Simulation summary

Formula; Symmetry; Case; Method; Result
Co3PtSi4; R3; -; DFT-r2SCAN; near-Fermi-level density of states (DOS, window half-width ≈ 0.2 eV) 0.419 states/eV per atom
RbKAl2H8; Cmmm; -; DFT-PBEsol; "ρ_calc 2.180 g cm⁻³; mean NN distance 1.899 Å; cell length a 7.104 Å; cell parameter along the b axis 7.135 Å; lattice constant c 5.607 Å; first-shell ⟨d⟩ at the H site 1.761 Å"
rubidium magnesium iron fluoride (Rb4MgFe3F12); C222, no. 21; -; PBE+U; "cell length a 8.422 Å; cell parameter along the b axis 16.86 Å; lattice constant c 4.221 Å"
Pt3PdGeSi3; Pm, no. 6; -0.5% biaxial strain in the (100) plane; DFT-PBEsol; volume 15.1 Å³ per atom